Calculated properties

* LaCu2SnN [Cmcm]: r2SCAN meta-GGA position of the reflectivity dip 460 nm, reflectance at the dip minimum 42 %
* Y2PtGa [P21/m]: r2SCAN meta-GGA worst-axis resistivity scaling figure of merit ρ_0 × λ 25.4 ×10⁻¹⁶ Ω m²
* Hf4Co7Si6 [Im-3m]: r2SCAN meta-GGA ΔE_f -0.71 eV atom⁻¹
* CaPb2(BO3)2 [C2/m]: r2SCAN meta-GGA electron band mass 0.49 m_e
* C12H9Cl2N5OZn2 [C2/c]: r²SCAN+rVV10 average partial charge on zinc by Bader partitioning 1.25 e, average partial charge on carbon by Bader partitioning 0.36 e, average partial charge on oxygen by Bader partitioning -1.30 e, average partial charge on nitrogen by Bader partitioning -1.13 e, average partial charge on hydrogen by Bader partitioning 0.17 e, average partial charge on chlorine by Bader partitioning -0.68 e
* K2LiTiP2 [Ibam]: r2SCAN meta-GGA average partial charge on potassium by Bader partitioning 0.75 e, average partial charge on lithium by Bader partitioning 0.87 e, average partial charge on titanium by Bader partitioning 1.41 e, average partial charge on phosphorus by Bader partitioning -1.89 e
* HoFe2B2 [I4/mmm]: r2SCAN meta-GGA plasma energy ħω_p 3.95 eV, Fermi velocity v_F (rms) 4.99 ×10⁵ m/s, ρλ 17.4 ×10⁻¹⁶ Ω m², ħω_p,min 3.51 eV, ω_p,max 4.70 eV, resistivity × MFP along the best axis 14.1 ×10⁻¹⁶ Ω m²
* La3Pd7Au2 [R-3m]: r2SCAN meta-GGA ΔE_f -0.77 eV atom⁻¹